Computed values

formula; space group; case; method; remark; result
Si vacancy near the interface of HfO2/SiO2 on Si0.75Ge0.25(001) pseudomorphically strained to Si; -; 1.6 Å from interface 4 on the Si0.75Ge0.25 side, lower Si0.75Ge0.25 (001) abutting SiO2, 4×Si coordination; TASK; "one site in one model; includes a wider rearrangement of the stack; not converged with the cell's size; the same calculation in HSE06 missed its lab check"; U_eff (q = -1) 0.55 eV
hydroxyl-covered monoclinic HfO2(-111) with OH densities of 2.3 nm⁻² (terminal) and 2.3 nm⁻² (bridging); -; "C atom (in C4H12HfN2; bonded to 3 H and N; one of 4 alike) of the adsorbed product of the step O-H* + O-Hf(NMe2)3* → (O)2Hf(NMe2)2* + HNMe2 (earlier: Hf(NMe2)4 binds at O-H and loses NMe2 as HNMe2), adsorbate coverage of 0.76 per nm²"; HSE06 ΔSCF on r2SCAN+rVV10 geometries; "not checked against measurements; the product may have lower forms"; C 1s core-level shift (CLS) vs. C bonded to 3 H and N in gas-phase TDMAH, averaged over 8 such atoms -0.46 eV
orthorhombic (Pca2_1) ZrO2(111) ferroelectric capacitor with Ru(0001) electrodes at zero bias; -; 6 cation planes thick, hcp Ru strained to fit the film, abrupt single-domain model, polarization counted from cubic fluorite, with 1/2 N added for each outermost cation at its top interface, polarized away from the top interface; PBEsol on r2SCAN+rVV10 geometries; not checked against measurements; out-of-plane electric field E_film (negative if opposed to the polarization P) -0.2 MV/cm
normal spinel magnesium aluminate; -; Nb(Mg); DD-RSH-CAM; -; "zero-phonon transition energy for hole capture by the q = +1 defect 4.97 eV; relaxation energy for hole capture in charge state +1 1.40 eV; ⟨ħω⟩ (h⁺ capture, initial q = +1) 91 meV; Huang–Rhys factor (lower bound) for hole capture in the +1 charge state 15.4; classical NMP hole-capture barrier (initial charge state +1) 2.27 eV; peak emission energy Eem for hole capture at charge +1 (if radiative) 3.57 eV"
an O vacancy with added N near the interface of Al2O3 on 4H-SiC(0001); -; 0.8 Å into the amorphous Al2O3 from interface 1, the Si face, (0001), of 4H-SiC against Al2O3; r2SCAN; "one site in one model; one charge is only metastable; the same calculation in HSE06 missed its lab check"; thermodynamic transition level ε(+1/0) relative to the 4H-SiC valence band maximum -1.12 eV
the aqueous cleavage of the Si-N bond of SiF3-NHCH3 (a cluster model of SiCN) by H3PO4; -; 3 further explicit waters, etchant at 1 mol/L, associative path; ωB97M-V/SMD//B3LYP-D4; this method missed its lab check; "Gibbs free energy of association of the separated reactants into the reactant complex at 25 °C 32.5 kJ/mol; ΔG(INT1, adduct) at 25 °C relative to separated reactants 14.3 kJ/mol; ΔG(TS2, 2 H transfers) vs. separated reactants at 25 °C 18.5 kJ/mol; ΔG of the second intermediate vs. separated reactants (adduct, 25 °C) -46.7 kJ/mol; Gibbs free energy of TS3 (Si-O bond formation) relative to the separated reactants at 25 °C -34.3 kJ/mol; relative Gibbs energy of intermediate 3 (adduct, 25 °C, separated reactants = 0) -65.3 kJ/mol"
reaction HCOOH* + F* → HCOO* + HF* on Rh(111) precovered with 9.9 F per nm²; -; cell cross-section 1.01 nm^2; r2SCAN+rVV10//rev-vdW-DF2; "the same calculation in rev-vdW-DF2 missed its lab check on clean surfaces' barriers; only an estimate, as no saddle converged; the slab's lower magnetic state isn't used; the clean surface's value is doubtful; it binds differently on the clean surface"; transition-state destabilisation relative to the clean surface, both energies referenced to the gas (positive = less stable) 0.80 eV
OH⁻-induced splitting of In(OH)F(H2O)-NHIn(OH)2(H2O) (InN model cluster) at its In–N bond under aqueous conditions; -; with 3 extra water molecules treated explicitly, 1 mol L⁻¹ etchant, via hydrolysis; ωB97M-V/SMD//B3LYP-D4; "this method missed its lab check; the metal has fewer neighbors than in many solids, so may react far more easily than its film; the metal may hold too few waters; ωB97M-V's barriers on metals are below measured ones; forms with a further bridge, which can be much lower, were left out"; "ΔG‡ at 25 °C (maximum rise in G from the reactants or any prior minimum) 67.2 kJ/mol; log10(k_Eyring/s⁻¹) per bond at 25 °C with 1 mol/L etchant 1.0"
gallium zinc oxide (amorphous, 2 Ga per 1 Zn); -; "O atom (bonded to 1 Ga and 2 Zn; 2.98 Å from the defect) at an O vacancy (charge +2; the missing O was bonded to 2 Ga and 1 Zn; nearest metals Ga at 2.3 Å, Zn at 2.3 Å, Ga at 2.4 Å, Ga at 3.1 Å and Ga at 3.4 Å)"; LAK on r2SCAN geometries; "such values missed their lab check; a learned potential made the glass; the sign means little, as η is near 1"; electric quadrupole coupling constant C_Q of the O-17 nucleus -3.49 MHz
amorphous SiO2 with 4.1 OH groups per square nanometer; -; "reaction O-H* + O-AlBr2* → (O)2AlBr* + HBr (later ligand exchange; following O-H* + AlBr3 → O-AlBr2* + HBr; the grafted Al is bonded to one O and one OH of the surface), periodic surface cell, 1.45 nm²"; HSE06-D3(BJ)//r2SCAN+rVV10; "r2SCAN+rVV10 missed its lab check on barriers; one patch of a glass that a learned potential made; other bonds change too"; "Eb,rev referenced to the adsorbed products 0.40 eV; overall energy barrier including desorption (largest rise from any state to a later one) 1.88 eV"
zinc-blende AlAs; F-43m; Se on As's site, charge +1, atom: Al with 3 As at 2.44 Å and 1 Se at 2.55 Å, 2.6 Å from the defect; HSE06 ΔSCF on r2SCAN geometries; "such values missed their lab check, which had only other elements; one k-point can split like atoms by about 0.3 eV"; Al 2p core-level shift (CLS) referenced to the ideal bulk crystal 0.79 eV
indium zinc oxide (amorphous, 1 In per 5 Zn); -; O atom (neighbours Zn at 1.92 Å (which has 4 O), Zn at 1.93 Å (4 O), Zn at 1.98 Å (4 O), Zn at 2.11 Å (5 O)), quenched structure 6, no defects, broadening of 1 eV, energy axis shifted so the ZnO peak matches experiment; r2SCAN with half a core hole; "such values missed their lab check; a learned potential made the glass"; "E_onset (O K-edge, σ = 0.25 Mb) 531.59 eV; spectral centroid Ec of the oxygen K-edge absorption in the range 528 to 548 eV 538.81 eV; O K-edge NEXAFS peak position (1st of 4) 535.1 eV; photon energy of O K-edge absorption peak 2 of 4 537.2 eV; O K-edge absorption peak energy (3rd of 4 peaks) 540.0 eV; position of the 4th of 4 absorption peaks at the O K edge 545.7 eV"